3C-carborundum (F-43m) / PET-OMat-S (machine-learned potential) / energy relative to the R3m structure: -3.91 meV/atom
CdZnS2 (P3m1) / Stillinger-Weber (force field) / energy relative to the R3m structure: 0.00 meV/atom
bismuth monophosphide (P63mc) / r2SCAN / energy relative to the R3m structure: 161.0 meV/atom
MgCdTe2 (I-42d) / PBEsol / energy relative to the R3m structure: 0.55 meV/atom
Cd2SeTe (P3m1) / AM05 (remark: doubtful: it includes the strain energy of another functional's geometry) / energy relative to the R3m structure: 2.53 meV/atom
MgZnO2 (R-3m) / PBE (remark: doubtful: it includes the strain energy of another functional's geometry) / energy relative to the R3m structure: 24.15 meV/atom
tin monocarbide (P63mc), input structure: variant 2 in space group P63mc / LDA (remark: doubtful: it includes the strain energy of another functional's geometry) / energy relative to the R3m structure: -1.03 meV/atom
wurtzite zinc(II) sulfide (P63mc), wurtzite starting geometry / r2SCAN / energy relative to the R3m structure: 1.49 meV/atom
indium(II) selenide (P63/mmc) / LDA (remark: doubtful: it includes the strain energy of another functional's geometry) / energy relative to the R3m structure: 53.27 meV/atom
bismuth antimonide (F-43m) / PBEsol (remark: doubtful: it includes the strain energy of another functional's geometry) / energy relative to the R3m structure: 316.8 meV/atom
germanium monoselenide (P63mc) / r²SCAN+rVV10 (remark: doubtful: it includes the strain energy of another functional's geometry) / energy relative to the R3m structure: 179.0 meV/atom